Simulation summary

Crystal	Space group	Case	Theory	Result
InAl3As3P	Amm2, orthorhombic	+1.5% shear, axes [100] and [001]	mTASK	median energy of optical transitions 5.946 eV
Sr2ZrPbO6	P21/c, monoclinic	-	PBEsol	median energy of optical transitions 7.192 eV
Ba3Pb5O8	I4mm, tetragonal	-	PBEsol	median energy of optical transitions 4.797 eV
delafossite AgAlO2	R-3m	-1.5% uniaxial strain along [11-20]	HLE16	median energy of optical transitions 6.609 eV
Nb2Os3Sn2	R3m, rhombohedral	-2% [0001] uniaxial strain	r2SCAN	median energy of optical transitions 2.896 eV; total energy per atom referenced to zero strain 6.650 meV/atom; uniaxial normal stress (compression negative) -5.987 GPa
orthorhombic Cu2ZnSiSe4	-	under an applied pressure of 1 GPa	r2SCAN	median energy of optical transitions 5.152 eV
Na2RbAsF6	Fm-3m	-	G0W0+BSE	median energy of optical transitions 8.861 eV
Ta3SBr7	Cm, monoclinic	+1.5% [010] uniaxial strain	OFR2	median energy of optical transitions 4.763 eV